First-principles data

formula & system & theory & remark & binding energy E_b of the arsenic 3d5/2 level with respect to the vacuum level of the surface without adsorbates (calibrated to one measured line) [eV] \\
\hline
bare GaAs(110) & surface As atom (bonded to 3 Ga, and to W of the adsorbate; 0.3 Å below the adsorbate-free surface's top heavy atom) beside the adsorbed product of the step WF6 → WF5* + F*, coverage 0.74 per nm² & HSE06 ΔSCF on r²SCAN+rVV10 geometries & its lab check passed, but had no case like this; its calibration, in a metal, may not carry over; the product may have lower forms; less sure, as electrons probably drifted into a level that the hole pulls down & 46.06 \\